YGeAsO6 [P312] | r2SCAN meta-GGA | shear modulus 92 GPa | Young's modulus 236 GPa
Gd9Ti6TaO28 [P1] | HSE06, on the structure from r2SCAN, of the electrons alone, at long wavelengths | refractive index 2.164 | birefringence 0.044
CoTaNb2O5 [Amm2] | r2SCAN+U | shear modulus 98 GPa | Young's modulus 254 GPa
Ti4NbCN4 [P63/mmc] | anisotropic Eliashberg theory in r2SCAN | superconducting temperature by anisotropic Eliashberg theory in r2SCAN 7.0 K